clean Ge-terminated Si(001)-(2×1) (three Ge layers), reaction AsH3(g) → AsH2* + H* (dissociative adsorption) at the two atoms of one dimer (bare Ge and bare Ge), 2.36 nm² supercell | transition-state theory on rev-vdW-DF2//r2SCAN+rVV10 (remark: r2SCAN+rVV10 missed its lab check on barriers) | lg(r/s⁻¹) per free surface site, gas → TS, 1 Torr, 400 °C: 0.8 | lg(r/s⁻¹) per free surface site, gas → TS, 1 Torr, 600 °C: 1.2 | lg(r/s⁻¹) per free surface site, gas → TS, 1 Torr, 800 °C: 1.5 | lg(r/s⁻¹) per free surface site, gas → TS, 1 Torr, 1000 °C: 1.8 | log₁₀ of the first-order rate constant for reaction from the adsorbed state, in s⁻¹, at 400 °C: 6.9 | log₁₀ of the first-order rate constant for reaction from the adsorbed state, in s⁻¹, at 600 °C: 8.2
silicon (100) surface in the 2×1 reconstruction with one chlorine atom at each end of every dimer, etch step (*Si)2(*SiCl)Si• + SF6(g) → (*Si)2(*SiCl)SiF + SF5(g) (the dangling bond taking F from SF6), cell area 1.18 nm² | transition-state theory on HSE06-D3(BJ)//r2SCAN+rVV10 with a ωB97M-V cluster correction (remark: r2SCAN+rVV10 missed its lab check on barriers; semilocal DFT tends to lower or remove radicals' barriers) | common logarithm of the rate in s⁻¹ per empty site for crossing the barrier from the gas at 1 Torr and 25 °C: -6.0 | common logarithm of the rate in s⁻¹ per empty site for crossing the barrier from the gas at 1 Torr and 250 °C: -1.8 | common logarithm of the rate in s⁻¹ per empty site for crossing the barrier from the gas at 1 Torr and 600 °C: 0.6 | base-10 logarithm of the first-order rate constant in s⁻¹ for reaction of the adsorbed reactant at 25 °C: 1.4 | base-10 logarithm of the first-order rate constant in s⁻¹ for reaction of the adsorbed reactant at 250 °C: 6.6
α-quartz SiO2(0001) with 9.7 geminal silanols per nm², etch step (*O)2Si(OH)2 + H2O(g) → (*O)Si(OH)3 + *OH (H2O breaking the Si-O back bond, with a neighbouring group of the surface as the proton's relay), 1.44 nm² cell | transition-state theory on r2SCAN+rVV10 (remark: this method missed its lab check on barriers; a higher saddle may lie on the way) | common logarithm of the rate in s⁻¹ per empty site for crossing the barrier from the gas at 1 Torr and 25 °C: -21.2 | common logarithm of the rate in s⁻¹ per empty site for crossing the barrier from the gas at 1 Torr and 250 °C: -11.6 | common logarithm of the rate in s⁻¹ per empty site for crossing the barrier from the gas at 1 Torr and 600 °C: -6.4 | base-10 logarithm of the first-order rate constant in s⁻¹ for reaction of the adsorbed reactant at 25 °C: -19.3 | base-10 logarithm of the first-order rate constant in s⁻¹ for reaction of the adsorbed reactant at 250 °C: -6.1 | base-10 logarithm of the first-order rate constant in s⁻¹ for reaction of the adsorbed reactant at 600 °C: 0.9